DFT results

When tetragonal Ti₃Al₇ [I4₁/amd] is calculated with r2SCAN, the K0 is 117 GPa.
When orthorhombic Zr₂TiN [Immm] is calculated with r2SCAN, the K0 is 148 GPa.